DFT results

[r2SCAN with semicore states] underdense amorphous InGaZnO4 of density 5.53 g/cm³, Zn atom (bonded to 4 O at 1.88 to 2.16 Å), defect-free, quenched sample 1 (remark: such values missed their lab check; a learned potential made the glass; the sign means little, as η is near 1): quadrupole coupling C_Q of ⁶⁷Zn = -27.6 MHz
[RPBE-D3(0) on r2SCAN+rVV10 geometries] Ar/h-BN (one atom on a free-standing monolayer with a single B vacancy) (remark: r2SCAN+rVV10 missed its lab check on the few such cases measured; partly strain, at r2SCAN+rVV10's lattice constant): energy relative to the free gas (at the transition state for passing through) = 5.46 eV, barrier to pass through the sheet from its physisorption well = 5.56 eV
[r2SCAN+rVV10] Au_6 on α-cristobalite SiO2(101) with 4.9 F/nm², lowest form found, unreacted with the surface (remark: this method missed its lab check; the flat form isn't level): binding energy per atom against isolated adatoms (positive if bound) = 1.94 eV, energy to detach one atom as an isolated adatom = 3.18 eV, energy per atom relative to the bulk metal = 1.53 eV, binding energy per atom against free atoms (positive if bound) = 2.29 eV, energy to split into adsorbed clusters of 4 and 2 atoms = 2.89 eV, energy to split into adsorbed clusters of 3 and 3 atoms = 4.13 eV
[transition-state theory on optB88-vdW//r2SCAN+rVV10] amorphous Al2O3 with 7.2×10¹⁴ OH/cm², reaction OH* + ethanedithiol → C2H5S2* + H2O (ethanedithiol = 1,2-ethanedithiol), 1.11 nm² cell, gas at 10 Pa (remark: r2SCAN+rVV10 missed its lab check on sticking probabilities; one patch of a glass that a learned potential made; the slab has a lower form): Arrhenius activation energy of the reaction from the adsorbed state (250 °C) = 0.58 eV, log10 of the rate constant of the reaction from the adsorbed state in s⁻¹ (250 °C) = 5.8, log10 of the reverse rate constant in s⁻¹ (250 °C) = 10.9, log10 of the reaction probability per collision (250 °C) = -2.6
[DFT (r2SCAN)] a-InGaO (In:Ga = 2:1), O atom (bonded to 2 In and 1 Ga; 3.82 Å from the defect) at an O vacancy holding two H (charge 0; as two H on metals; the missing O was bonded to 3 In and 1 Ga; nearest metals Ga at 1.9 Å, In at 2.2 Å, In at 2.3 Å, In at 2.5 Å and In at 3.4 Å) (remark: not checked against measurements; a learned potential made the glass; with the core hole its sign may differ): initial-state O 1s binding-energy shift (relative to its element's mean in the defect-free film) = -0.36 eV, initial-state O 1s binding-energy shift (relative to the same atom without the defect) = 0.03 eV
[HSE06 on r2SCAN+rVV10 geometries] layered hexagonal (held flat) GaN with Y on 16.7% of the cation sites, clamped to the wurtzite phase's (0001) plane at +3% biaxial strain, one quasi-random Ga40Y8N48 cell (remark: this method missed its lab check): calculated band gap (counting any defect levels) = 2.45 eV
[scalar-relativistic r2SCAN] isolated neutral H–Cd diatomic system, lowest electronic state found, spin-unrestricted: expectation value of S² (0.6 Å apart) = 0.76, expectation value of S² (0.7 Å apart) = 0.76, expectation value of S² (0.8 Å apart) = 0.75, expectation value of S² (0.9 Å apart) = 0.75, expectation value of S² (1 Å apart) = 0.75, expectation value of S² (1.1 Å apart) = 0.75
[transition-state theory on HSE06-D3(BJ)//r2SCAN+rVV10] H-covered GaN(0001), reaction Mg(C5H5)2(g) + H* → MgC5H5* + C5H6(g) (exchange with a surface group; the molecule's C atom bonds to the surface group's H atom, and the rest of the molecule stays on the surface) at a surface Ga atom, H on three top atoms in four, 1.05 nm² cell (remark: not checked against measurements; crowded by its periodic images; other bonds change too; the products lie above the transition state): log10 of the rate constant of crossing the barrier in s⁻¹ (from the adsorbed state, 700 °C) = 5.9, log10 of the rate constant of crossing the barrier in s⁻¹ (from the adsorbed state, 900 °C) = 7.1, log10 of the rate constant of crossing the barrier in s⁻¹ (from the adsorbed state, 1100 °C) = 7.9
[PBE0-D3(BJ)//ωB97X-D3(BJ)] gas-phase reaction e + MoO2Br → MoO2 + Br⁺ + 2e (remark: not checked against measurements): thermochemical threshold energy at 0 K = 15.67 eV
[DFT (r2SCAN)] AlRu [Pm-3m], Ar bound to the Ru vacancy, Ar next to 8 Al and 6 Ru, including the vacancy's formation, Ar taken from Ar gas, removed Ru referred to the pure element (remark: not checked against measurements): solution energy (without zero-point energy) = 7.48 eV, solution energy (with zero-point energy) = 7.51 eV
[r2SCAN+rVV10] a free-standing (100) film of 6 cation layers cut from cubic (fluorite, Fm-3m) CeO2, with 4 H2O taken up on each face per 29 Å² cell (remark: not checked against measurements; some molecules are loosely bound and turn easily; sensitive to the arrangement of H): magnitude of the difference between its faces' vacuum levels = 0.00 eV, change in ionisation energy from the bare film (from the bulk band edge, mean of both faces) = -0.26 eV
[optB88-vdW//rev-vdW-DF2] Ru(Me-amd)(CO) adsorbed on Ru(0001), Me-amd: N,N'-dimethylacetamidinate (remark: the same calculation in rev-vdW-DF2 missed its lab check): formation energy (against Ru(s), CH4(g), NH3(g), H2O(g) and H2(g)) = 4.29 eV
[DFT (r2SCAN)] diamond (Fd-3m) with B_C defects at a concentration of 2.8×10²¹ cm⁻³ (site fraction 1.56%), periodic array of neutral dopants, at the undoped r2SCAN lattice, no spin-orbit coupling (remark: not checked against measurements): number of free holes per dopant = 1
[B2GP-PLYP-D3(BJ)//ωB97X-D3(BJ)] formation of the GeO⁺/I⁻ ion pair in electron collisions with free GeOI molecules (remark: not checked against measurements): thermochemical threshold energy at 0 K = 8.27 eV
[HSE06 on r2SCAN geometries] a-GaZnO (Ga:Zn = 1:1), Zn atom (bonded to 4 O; 3.74 Å from the defect) at an O vacancy holding one H (charge -1; as H on metal; the missing O was bonded to 2 Ga and 2 Zn; nearest metals Ga at 1.3 Å, Zn at 1.8 Å, Zn at 2.1 Å, Zn at 3.2 Å and Zn at 3.4 Å) (remark: such values missed their lab check; a learned potential made the glass; metals trap two of the electrons, and in HSE06 such forms are almost never as stable as charge +1): quadrupole coupling C_Q of ⁶⁷Zn = 16.4 MHz
[DFT-PBEsol] a (100) superlattice of rutile TiO2 and SnO2, 1 and 1 cation planes in turn, stress-free, space group Cmm2, the ideal rutile cell's axes (remark: not checked against measurements; undoped rutile TiO2 comes out much too soft): mean polar displacement of Ti along a = 0.000 Å, mean polar displacement of Ti along b = 0.000 Å, mean polar displacement of Ti along c = 0.140 Å, ionic polarization from formal charges = 13.5 μC/cm²